Calculated properties

compound  method  remark  result
Rh<sub>2</sub>Si/O-terminated diamond(110) stack  r2SCAN with HSE06 band edges  this method failed its lab check  Schottky barrier height for electrons 3.46 eV; Schottky barrier height for holes 1.84 eV
NdSb(100)/CoSi(100)  r2SCAN+rVV10  -  work of separation per unit area 2.24 J/m2; shortest interfacial contact distance 2.61 Å; work function difference (NdSb minus CoSi) -0.64 eV
P-6m2 ZrTe(11-20) on C2221 Y3TaO7(110)  r2SCAN+rVV10 with HSE06 band edges  this method failed a lab check: a barrier's change between two metals on one substrate  Schottky barrier height for electrons 0.40 eV; Schottky barrier height for holes 4.67 eV
AlN/In<sub>0.0625</sub>Al<sub>0.3125</sub>Ga<sub>0.625</sub>N interface, coherently strained to (0001)-oriented AlN  HSE06 + SOC  this method failed a lab check: barrier for holes  barrier height for holes going from AlN to In<sub>0.0625</sub>Al<sub>0.3125</sub>Ga<sub>0.625</sub>N -0.792 eV
P4/nmm LaSF(001) on Fd-3m MgAl2O4(100)  r2SCAN+rVV10  -  shortest interfacial contact distance 2.24 Å
Ia-3 In2O3(110) on C2/c LiTa3O8(110)  r2SCAN+rVV10  -  work of separation per unit area 2.11 J/m2; shortest interfacial contact distance 1.95 Å; interface dipole Δ -2.83 eV
IrO<sub>2</sub>(110)/TiN(100)  r2SCAN+rVV10  -  work of separation per unit area 2.48 J/m2; shortest interfacial contact distance 1.89 Å; work function difference (IrO<sub>2</sub> minus TiN) 3.23 eV
Ir/InAlP<sub>2</sub>(001) stack  r2SCAN with HSE06 band edges  this method failed a lab check: a barrier's change between two contacts on one III–V crystal; this method failed a lab check: a barrier's change between two nitrides or other such compounds on Si or Ge  Schottky barrier height for electrons 1.28 eV; Schottky barrier height for holes 0.95 eV
B-terminated TiB<sub>2</sub>(0001) covered by Mg(0001)  r2SCAN+rVV10  -  interface separation energy 4.00 J/m2; adhesion work (no more than twice the surface energy of the metal) 1.33 J/m2; contact angle (CA) 0 degrees; film–substrate separation 1.75 Å
V3Sr on amorphous SiO2  r2SCAN with HSE06 band edges  a learned potential made the glass; doubtful  Schottky barrier height for holes 6.352 eV
WSi<sub>2</sub>(101)/InAs(110)  r2SCAN+rVV10  -  shortest interfacial contact distance 2.33 Å; interface dipole Δ 1.01 eV
Sr<sub>0.5</sub>Pb<sub>0.5</sub>Zr<sub>0.5</sub>Hf<sub>0.5</sub>O<sub>3</sub>/KNbO<sub>3</sub> interface, coherently strained to (001)-oriented KNbO<sub>3</sub>  a dielectric-dependent hybrid + SOC  -  barrier height for holes going from Sr<sub>0.5</sub>Pb<sub>0.5</sub>Zr<sub>0.5</sub>Hf<sub>0.5</sub>O<sub>3</sub> to KNbO<sub>3</sub> 0.793 eV; calculated energy gap of Sr<sub>0.5</sub>Pb<sub>0.5</sub>Zr<sub>0.5</sub>Hf<sub>0.5</sub>O<sub>3</sub> 3.928 eV; calculated energy gap of KNbO<sub>3</sub> 2.889 eV
PdGa(111)/PtS<sub>2</sub>(0001)  r2SCAN+rVV10  this method failed a lab check: work of separation  work of separation per unit area 1.20 J/m2
TiPdGe/ZnTe(001) stack  r2SCAN with HSE06 band edges  this method failed its lab check  Schottky barrier height for electrons 1.20 eV; Schottky barrier height for holes 0.76 eV
interface between crystalline W<sub>3</sub>Nb and a-ZrO<sub>2</sub>, interfacial oxygen 7 nm⁻²  r²SCAN  a learned potential made the glass  Φ<sub>m</sub>,vac (separated metal slab) 5.264 eV; work of adhesion W<sub>ad</sub> for rigid separation 2.303 J/m2
Rh on CdZnTe2(110)  r2SCAN with HSE06 band edges  this method failed a lab check: a barrier's change between two contacts on one III–V crystal; this method failed a lab check: a barrier's change between two nitrides or other such compounds on Si or Ge  Schottky barrier height for electrons 0.61 eV; Schottky barrier height for holes 0.87 eV